compound & system & method & remark & result \\
\hline
Cl atom elimination from TaF$_3$Cl$_2$ upon gas-phase electron capture to leave the TaF$_3$Cl⁻ anion & - & ωB97M-V//ωB97X-D3(BJ) & not checked against measurements & thermochemical threshold energy at 0 K 2.11 eV \\
low-density non-crystalline InGaZnO$_4$ (mass density 5.53 g/cm³) & O atom (bonded to 1 In, 2 Ga and 1 Zn at 1.90 to 2.36 Å), pristine, quenched model 8 & LAK on r2SCAN geometries & such values missed their lab check; a learned potential made the glass & quadrupole coupling C_Q of ¹⁷O -2.27 MHz \\